## amorphous SiO<sub>2</sub> surface with an OH density of 4.1 nm⁻², reaction [C4H12NSi]* + Mo(MeCp)(CO)2(NO) → [C4H12NSi]Mo(MeCp)(CO)(NO)* + CO (Mo(MeCp)(CO)2(NO) = dicarbonyl(methylcyclopentadienyl)(nitrosyl)molybdenum) at a full inhibitor layer of bis(dimethylamino)dimethylsilane (bound by SiMe2(NMe2)2 + H* → SiC4H12N* + C2H7N; 2.1 per nm²), less one molecule per cell,, 1.45 nm² cell, gas at 10 Pa
transition-state theory on HSE06-D3(BJ)//r2SCAN+rVV10 results
remark: not checked against measurements; an unconfirmed saddle; one patch of a glass that a learned potential made; the reference layer relaxed to a lower form; the slab has a lower form; with estimated vibrations
log10 of the net rate per site in s⁻¹ at 150 °C, for this reaction in the absence of competing ones: -21.1
log10 of the net rate per site in s⁻¹ at 250 °C, for this reaction in the absence of competing ones: -17.5
log10 of the net rate per site in s⁻¹ at 350 °C, for this reaction in the absence of competing ones: -15.0

## clean Cu(111) surface, reaction Ru(EtCp)2 → Ru(EtCp)* + EtCp* (Ru(EtCp)2 = bis(ethylcyclopentadienyl)ruthenium) at a full inhibitor layer of butanoic acid (bound by nPrCOOH → C4H7O2* + ½ H2; 6.1 per nm²), less one molecule per cell,, 1.48 nm² cell, gas at 10 Pa
transition-state theory on rev-vdW-DF2//r2SCAN+rVV10 results
remark: not checked against measurements; a surface atom is drawn up, over an unknown barrier; from a constrained structure, not a true saddle; the inhibitors move aside, over an unknown barrier; with estimated vibrations
log10 of the first-order rate constant for reaction of the adsorbed species, in s⁻¹, at 250 °C: -29.6

## TiN(111), with a full layer of O in the places of the next N, and H on one O in three, carrying the product of Ru(chd)(CO)3 → Ru(chd)(CO)2* + CO, reaction Ru(chd)(CO)2* + H2 → Ru(chd)(CO)2(H2) (which leaves the surface), 0.93 nm² cell
optB88-vdW//r2SCAN+rVV10 results
remark: not checked against measurements
activation barrier relative to the adsorbed state: 0.53 eV
E<sub>TS</sub> relative to the separated reactants: 0.38 eV
reaction energy before product desorption, relative to the separated reactants: -0.10 eV
overall reaction energy, separated reactants to separated products: 0.79 eV
ΔE<sub>des</sub> (gaseous product): 0.89 eV

## amorphous HfO<sub>2</sub> surface with an OH density of 6.7 nm⁻², reaction [C6H5N]H* + LaCp3 → [C6H5N]La(C5H5)2* + CpH (LaCp3 = tris(cyclopentadienyl)lanthanum) at a full inhibitor layer of aniline (bound by aniline + OH* → C6H6N* + H2O; 4.2 per nm²), less one molecule per cell,, 1.19 nm² cell, gas at 10 Pa
transition-state theory on optB88-vdW//r2SCAN+rVV10 results
remark: not checked against measurements; one patch of a glass that a learned potential made; with estimated vibrations
log10 of the net rate per site in s⁻¹ at 150 °C, for this reaction in the absence of competing ones: -9.1
log10 of the net rate per site in s⁻¹ at 250 °C, for this reaction in the absence of competing ones: -7.7
log10 of the net rate per site in s⁻¹ at 350 °C, for this reaction in the absence of competing ones: -6.9

## clean Ru(0001) surface, reaction Hf(NMe2)4 → Hf(NMe2)3* + NMe2* (Hf(NMe2)4 = tetrakis(dimethylamido)hafnium) at a full inhibitor layer of benzenethiol (bound by PhSH → C6H5S* + ½ H2; 1.9 per nm²), 1.57 nm² cell, gas at 10 Pa
transition-state theory on optB88-vdW//r2SCAN+rVV10 results
remark: not checked against measurements; an unconfirmed saddle; the inhibitors move aside, over an unknown barrier; with estimated vibrations
log10 of the first-order rate constant for reaction of the adsorbed species, in s⁻¹, at 250 °C: -8.8

## clean W(110) surface, tetrakis(dimethylamido)hafnium adsorbed on a full inhibitor layer of butylsilane (bound by SiH3(nBu) → SiC4H11* + ½ H2; 4.7 per nm²), 1.48 nm² cell
transition-state theory on optB88-vdW//r2SCAN+rVV10 results
remark: not checked against measurements; with estimated vibrations
lg(k<sub>des</sub>/s⁻¹), molecular desorption, T = 150 °C: 10.3
lg(k<sub>des</sub>/s⁻¹), molecular desorption, T = 250 °C: 12.0